With DFT (PBEsol), we obtain for rhombohedral O2 Pd1 Sc1 (space group R-3m, no. 166) a volume of 12.8 Å³/atom. With Boltzmann equation in PET-MAD, on a structure that the potential relaxed and DFT didn't, we obtain for PbLa2V2WO12 (space group C2/c) (temperature: 300) a mean lattice thermal conductivity at 300 K by the Boltzmann equation in a learned potential of 1.20 W/(m K), a lattice thermal conductivity in its best direction at 300 K by the Boltzmann equation in a learned potential of 1.39 W/(m K), a lattice thermal conductivity in its worst direction at 300 K by the Boltzmann equation in a learned potential of 0.98 W/(m K), a ratio of the best direction's lattice thermal conductivity to the worst's at 300 K by the Boltzmann equation in a learned potential of 1.42, a mean lattice thermal conductivity with one isotope of each element at 300 K by the Boltzmann equation in a learned potential of 1.20 W/(m K) and a mean width of the phonons, as a share of their frequency, at 300 K by the Boltzmann equation in a learned potential of 4.50 %.